Computed values

1. (111)-oriented polar orthorhombic ZrO₂ (space group Pca2_1) between short-circuited (0001)-oriented ruthenium electrodes, 6 cation planes thick, hcp Ru strained to fit the film, abrupt single-domain model, polarization counted from cubic fluorite, with 1/2 F added for each outermost cation at its top interface: TASK on r²SCAN+rVV10 geometries (remark: not checked against measurements; rough, as the potential in the film isn't linear) ΦBn(P↑) − ΦBn(P↓), averaged over both interfaces 0.10 eV
2. a shorted capacitor of polar (Pca21) Hf0.5Zr0.5O2 (111) between Pt(111) electrodes, 6 cation planes thick, ordered alloy, fcc Pt strained to fit the film, abrupt single-domain model, polarization counted from cubic fluorite, with Ta in place of all the outermost cations and 1/2 O added for each outermost cation at its top interface: RPBE on r²SCAN+rVV10 geometries (remark: not checked against measurements; an electrode reconstructed) ΦBn(P↑) − ΦBn(P↓), averaged over both interfaces 0.07 eV, [E(P↑) − E(P↓)]/A 0.00 J m⁻²
3. a shorted capacitor of wurtzite Al0.67Sc0.33N (0001) between Pt(111) electrodes, 8 cation planes thick, ordered alloy with zigzag chains of the rarer cation, fcc Pt strained to fit the film, abrupt single-domain model, with Al in place of the metal of the electrode's first plane at its top interface: PBEsol on r²SCAN+rVV10 geometries (remark: not checked against measurements; an electrode reconstructed) ΦBn(P↑) − ΦBn(P↓), averaged over both interfaces -0.55 eV, [E(P↑) − E(P↓)]/A 3.64 J m⁻²
4. (111)-oriented polar orthorhombic Hf₀.₅Zr₀.₅O₂ (space group Pca2_1) between short-circuited (0001)-oriented ruthenium electrodes, 6 cation planes thick, ordered alloy, hcp Ru strained to fit the film, abrupt single-domain model, polarization counted from cubic fluorite, with Ta in place of the metal of the electrode's first plane at its top interface: TASK on r²SCAN+rVV10 geometries (remark: not checked against measurements; an electrode reconstructed) ΦBn(P↑) − ΦBn(P↓), averaged over both interfaces -0.19 eV